Simulation summary

HISS run on Sc5RhPd4 (P4/mmm), (101) surface, 12.8 Å film (remark: doubtful: it includes the strain energy of another functional's geometry) finished: surface formation energy = 1.72 J m-2
DFT-r2SCAN run on GaY4AsS2 (P2/m), P dopant on a S site (PS) (site 2 of 2), sublattice concentration 1/8 finished: N(E) within ~0.4 eV of E_F = 0.314 states/eV per atom